AgCu₅ [P4/mmm], ε_[110] = -1.5%, uniaxial by PBEsol => volume 12.2 Å³/atom
Cu₂SnTe₃ [Imm2], under biaxial strain of -0.8% in the (001) plane by PBEsol => volume 27.8 Å³/atom
YNbO₄ [I4₁/amd], +4.5% shear deformation between [100] and [001] by r²SCAN => lowest optical phonon at the zone centre (negative if imaginary) 85.70 cm⁻¹, mean electronic relative permittivity 3.770, long-wavelength refractive index (mean over directions) 1.942
Al₄NAs₂Sb [I4̄] by PBEsol (remark: without LO-TO splitting) => top optical phonon 555 cm-1
KAlTe₂ [I4/mcm] by r²SCAN (remark: without LO-TO splitting) => top optical phonon 344 cm-1
SiSeO [I2₁2₁2₁] by PET-MAD-S 1.6 (machine-learned potential) => volume 20.7 Å³/atom
In₅AlN₃P₃ [P3m1], +3.6% shear deformation between [0001] and [11̄00] by PBEsol (remark: without LO-TO splitting) => top optical phonon 676 cm-1
Ag₂In [C2/c] by r²SCAN => volume 18.9 Å³/atom
HgTaPd [P4/nmm] by PBEsol (remark: doubtful: the cell is unstable against strain in DFT) => elastic constant C11 220.2 GPa, elastic constant C12 104.4 GPa, elastic constant C13 86.17 GPa, elastic constant C33 138.0 GPa, elastic constant C44 -32.01 GPa
ordered In₀.₇₅Al₀.₂₅Sb [R3m] by r²SCAN => lowest optical phonon at the zone centre (negative if imaginary) 30.36 cm⁻¹
SrCu [R-3m], -1% uniaxial strain along [0001] by SevenNet-l3i5 (machine-learned potential) => lowest optical phonon at the zone centre (negative if imaginary) 70.91 cm⁻¹
ordered Ca₀.₅Sr₀.₅F [C2/m] by r²SCAN => lattice constant a 6.902 Å, lattice constant b 3.989 Å, lattice constant c 6.887 Å, density 3.079 g/cm³, mean distance to the nearest neighbour 2.438 Å, mean distance from Ca to its 6 nearest neighbours 2.429 Å